| compound | symmetry | system | functional | result |
|---|---|---|---|---|
| MgCd3SeTe3 | Amm2 | - | r2SCAN | theoretical smallest direct gap 1.175 eV |
| SrAsH | R3m | (0001) biaxial strain, ε = -0.75% | r2SCAN | theoretical smallest direct gap 1.935 eV |
| Ba4PI5 | Immm | - | HSE06 | theoretical smallest direct gap 2.297 eV |
| Ag2ZnSiSSe3 | Cm | -1.2% biaxial strain in the (001) plane | GW (G0W0@r2SCAN) | theoretical smallest direct gap 2.005 eV |
| SeOH2 | Pca2_1 | - | r2SCAN+D3(BJ) | theoretical smallest direct gap 2.620 eV |
| C6H8Br2N2Ni | P2/c | - | HSE06 | theoretical smallest direct gap 3.635 eV |
| CsTaAs2O8 | C2/m | (010) biaxial strain, ε = +1% | HSE06 | theoretical smallest direct gap 5.127 eV; energy relative to the unstrained cell 0.142 meV/atom; mean in-plane stress, positive in tension 0.398 GPa |
| C12H8AuN5O3 | C2 | - | r2SCANh | theoretical smallest direct gap 2.257 eV |
| NaAg2AlCl6 | R3 | +2.4% biaxial strain in the (10-10) plane | ωB97X | theoretical smallest direct gap 9.168 eV |
| KCNS | Pbcm | +1% uniaxial strain along [100] | HSE06@PBE | theoretical smallest direct gap 5.250 eV |
| CaAu2GeS2Se2 | C2 | (100) biaxial strain, ε = -2.4% | PBE0 | theoretical smallest direct gap 3.031 eV |
| Cs2KRbMg2Cd2Sb4 | Fmm2 | +2.4% uniaxial strain along [100] | TASK | theoretical smallest direct gap 1.228 eV |
| LaYO3 | P-6m2 | -1.6% biaxial strain in the (0001) plane | RS-DDH | theoretical smallest direct gap 4.416 eV |
| C22H18O2 | P-1 | at p = 1 GPa | rev-vdW-DF2 | theoretical smallest direct gap 1.912 eV |
| ordered Sn0.125Ge0.25Si0.625 | Pmm2 | - | PBE0 | theoretical smallest direct gap 1.610 eV |
| ordered CdSnP0.5Sb1.5 | C2 | - | CAM-B3LYP | theoretical smallest direct gap 2.296 eV |